First-principles data

Q: What does DFT-LDA give for a (110)-oriented surface of F₆K₂MgMn (C2/m) (6.2 Å thick layer) (remark: doubtful: it includes the strain energy of another functional's geometry)?
A: The surface formation energy is 0.60 J m-2.

Task: estimate the r²SCAN result for a (10-10)-oriented surface of α-Hf (11.1 Å thick layer) (remark: doubtful: it includes the strain energy of another functional's geometry).
Answer: surface formation energy 2.10 J m-2

Q: What does r²SCAN+rVV10 give for a (11-20)-oriented surface of BiCsF₆ (R-3) (4.1 Å thick layer) (remark: doubtful: it includes the strain energy of another functional's geometry)?
A: The surface formation energy is 0.16 J m-2.

Q: What does MACE-MPA-0 (machine-learned potential) give for a (111)-oriented surface of AcH₂ (Fm-3m) (10.1 Å thick layer)?
A: The surface formation energy is 0.56 J m-2.

Task: estimate the GGA-PBE result for a (110)-oriented surface of chalcopyrite CuGaTe₂ (6.5 Å thick layer).
Answer: surface formation energy 0.29 J m-2

Task: estimate the GGA-PBEsol result for a (001)-oriented surface of HNb (I4/mmm) (5.9 Å thick layer).
Answer: surface formation energy 2.73 J m-2

Task: estimate the rigid-ion Morse (force field) result for a (001)-oriented surface of Ba₂O₃Zn (C2/c) (18.7 Å thick layer).
Answer: surface formation energy 0.91 J m-2

Q: What does PET-OMat-S (machine-learned potential) give for a (010)-oriented surface of Al₃Ni₂Pt (Cmmm) (6.2 Å thick layer)?
A: The surface formation energy is 1.53 J m-2.

Task: estimate the GGA-PBE result for a (11-20)-oriented surface of CdHg₂NiPb₂ (R-3m) (7.0 Å thick layer) (remark: doubtful: it includes the strain energy of another functional's geometry).
Answer: surface formation energy 0.60 J m-2

Q: What does MACE-MPA-0 (machine-learned potential) give for a (010)-oriented surface of B₂NbTi (Amm2) (4.9 Å thick layer)?
A: The surface formation energy is 3.27 J m-2.

Task: estimate the GGA-PBE result for a (10-10)-oriented surface of AlCCrTi (P-3m1) (7.7 Å thick layer) (remark: doubtful).
Answer: surface formation energy 2.75 J m-2

Task: estimate the GGA-PBE result for a (100)-oriented surface of low cristobalite (O₂Si) (5.1 Å thick layer).
Answer: surface formation energy 0.62 J m-2
In the lab, O2Si (amorphous) shows a mean surface energy of 0.26 J/m² (296 K, total surface energy (enthalpy), heat of solution).

Q: What does GGA-PBEsol give for a (11-20)-oriented surface of GaInMgO₄ (R3m) (6.7 Å thick layer)?
A: The surface formation energy is 1.21 J m-2.

Task: estimate the MACE-MPA-0 (machine-learned potential) result for a (010)-oriented surface of AlGaN₂ (Pmc2₁) (16.5 Å thick layer).
Answer: surface formation energy 1.56 J m-2

Task: estimate the EAM (force field) result for the (110) surface of Co2Cu (I4/mmm) (9.0 Å film).
Answer: surface formation energy 1.90 J m-2

Q: What does optB86b-vdW give for a (110)-oriented surface of Li₂MgTl (Fm-3m) (4.7 Å thick layer) (remark: doubtful: it includes the strain energy of another functional's geometry)?
A: The surface formation energy is 0.62 J m-2.